Calculated properties

formula	symmetry	method	calculated density [g/cc]	ΔE vs. competing phases [meV per atom]	atomisation energy per atom [eV per atom]
rhombohedral ZnHfF$_6$	R$\bar{3}$	r2SCAN+rVV10	5.58	29	5.24